We ran DFT (PBEsol) on ordered Hf0.5Ti0.5NbO4 in #35 (+3% strain along [001], no Poisson relaxation) (remark: doubtful) and found that its near-Fermi-level density of states (DOS, window half-width ≈ 0.4 eV) is 0.577 states/eV per atom. When CoIn3 in P42/mnm is calculated with DFT (PBE), the near-Fermi-level density of states (DOS, window half-width ≈ 0.4 eV) is 0.425 states/eV per atom. We ran r2SCAN meta-GGA on WTi3O8 in Cmmm and found that its near-Fermi-level density of states (DOS, window half-width ≈ 0.4 eV) is 0.480 states/eV per atom. When LuVCd in #42 is calculated with DFT (PBEsol), the near-Fermi-level density of states (DOS, window half-width ≈ 0.4 eV) is 0.681 states/eV per atom and the maximum spin magnetic moment on a single atom is 2.369 μB.